DFT results

CoCu<sub>5</sub>Pd<sub>3</sub> (Imm2, #44), external pressure of 10 GPa by LDA => magnetization M 0.22 μB/atom
LaMnGe (Pmmn, #59), parallel spins by HISS => magnetization M 1.30 μB/atom
WRhCoCu (F-43m, #216) by r2SCAN (remark: doubtful) => magnetization M 0.29 μB/atom
Co<sub>2</sub>NiIn<sub>3</sub> (P4/mmm, #123) by LDA => magnetization M 0.15 μB/atom
FeTi<sub>2</sub>BiO<sub>6</sub> (I4mm, #107) by r2SCAN => magnetization M 0.49 μB/atom
MnNi<sub>5</sub>Ag<sub>6</sub> (Immm, #71), using the MnNi<sub>5</sub>Zn<sub>6</sub> cell parameters by PBEsol => magnetization M 0.41 μB/atom
FrMnBi (P4/nmm), on the lattice of FrMnSb by HSE06 => magnetization M 0.00 μB/atom
Ru<sub>5</sub>Co<sub>2</sub> (C2/m, #12), 120° spin spiral by LDA => magnetization M 0.00 μB/atom
EuRh2 (Fd-3m), -3.6% biaxial strain in the (001) plane by WC => magnetization M 2.10 μB/atom
MnTiVO4 (Cm), +1.6% biaxial strain in the (010) plane, other dimensions held by r2SCAN => magnetization M 0.39 μB/atom
TaRhCoZn (F-43m, #216) by PBEsol+SOC => magnetization M 0.15 μB/atom
PtNi<sub>6</sub>Ge (P-6m2, #187), alternating spin-up and spin-down (0001) planes by LDA => magnetization M 0.14 μB/atom
Mo<sub>3</sub>Co<sub>2</sub>Cu<sub>3</sub> (R32, #155), using the Mo<sub>3</sub>Rh<sub>2</sub>Cu<sub>3</sub> cell parameters by vdW-DF-cx => magnetization M 0.12 μB/atom
ZrVS<sub>2</sub>Se<sub>2</sub> (P-6m2, #187), using the MoVS<sub>2</sub>Se<sub>2</sub> cell parameters by rMS-RPBEl => magnetization M 0.16 μB/atom
MnPd<sub>8</sub> (I4/mmm, #139) by r2SCAN => magnetization M 0.77 μB/atom
Pt5Ni7 (Pmmm) by PBEsol => magnetization M 0.52 μB/atom
FeV<sub>2</sub>TeS<sub>5</sub> (Cm, #8) by vdW-DF2 => magnetization M 0.22 μB/atom
MnNi<sub>5</sub>Fe<sub>2</sub> (I4/mmm, #139), biaxial ε<sub>∥</sub> = -3%, (001) plane by rev-vdW-DF2+SOC => magnetization M 1.34 μB/atom
Fe<sub>3</sub>Co<sub>2</sub>Mn (P-3m1, #164) by r2SCAN => magnetization M 2.52 μB/atom
Ta2MnPd9 (I4/mmm) by PBEsol (remark: not the ground state) => magnetization M 0.41 μB/atom
Ba3IrO6 (C2/m) by HSE06 => magnetization M 0.30 μB/atom
CrBrI<sub>2</sub> (Amm2, #38) by LDA (remark: not the ground state) => magnetization M 0.75 μB/atom
GdVO4 (I41/amd), -1.5% biaxial strain in the (100) plane by LDA+U+SOC => magnetization M 1.16 μB/atom
Ca<sub>2</sub>CuF<sub>8</sub> (C2/m, #12) by HSE06 => magnetization M 0.09 μB/atom